{"formula": "MgZn2Si2GeP6", "sg": "Cm, monoclinic", "xc": "r2SCAN", "formation energy referenced to the P31m phases of Mg3Si2GeP6 and Zn3Si2GeP6 [meV atom⁻¹]": 5.068}